First-principles data

Crystal; Space group; Functional; Remark; Result; measured
TaAu3; #225; DFT-PBEsol; -; "theoretical density 18.92 g/cm^3; mean nearest-neighbor separation 2.802 angstrom; unit cell dimension a 6.471 angstrom; average distance between Ta and its 8 nearest neighbours 2.802 angstrom; average distance between Au and its 8 nearest neighbours 2.802 angstrom"; -
LaAlO3; #187; DFT (r2SCAN); doubtful: it includes the strain energy of another functional's geometry; enthalpy of formation -2.86 eV/atom; LaAlO3 (perovskite, R-3c): formation enthalpy = -1801.6 kJ/mol (298 K)
In3P2As; #156; DFT-PBEsol; -; volume per atom 26.3 Å³/atom; -
RuMo; #166; DFT-PBE; -; volume per atom 14.9 Å³/atom; -